Computed values

r2SCAN with HSE06 band edges gives an InBi/AlN(000-1) Schottky contact (remark: this method failed its lab check) an n-type Schottky barrier of 3.33 eV and a p-type Schottky barrier of 2.28 eV.

r2SCAN+rVV10 gives Fm-3m Pd(100) on I-4 Cu2ZnGeTe4(001) a minimum distance across the interface d_min of 2.41 Å and an interface dipole of -0.21 eV.

r2SCAN+rVV10 predicts that Pm-3m HoMg(110) on a F-43m AlSb(110) substrate (remark: this method failed a lab check: work of separation) has a work of separation per unit area of 1.72 J/m².

HSE06 predicts that Ni substituting for Co at the sevenfold-coordinated CoSi2(001)/Si(001) interface (1.69×10¹⁴/cm²) (remark: an idealized interface; the same calculation in r2SCAN failed its lab check) has a change in electron barrier height upon doping of -0.02 eV.

r2SCAN+rVV10 predicts that Fm-3m Pt(111) on Pnma LaGaO3(110) has a minimum distance across the interface d_min of 2.05 Å and an interface dipole of 1.56 eV.

r²SCAN gives a LaB6/4H-SiC(0001) Schottky contact a specific interface energy γi of 2.89 J/m².

r²SCAN gives an InP channel with an a-Tm2O3 dielectric (remark: a learned potential made the glass; this method failed its lab check) a gate dielectric density of 8.942 g cm⁻³ and a high-frequency dielectric constant of the insulator of 3.737.

r2SCAN with HSE06 band edges gives Co3In/a-HfO2 (remark: a learned potential made the glass; doubtful) a p-type Schottky barrier of 3.841 eV.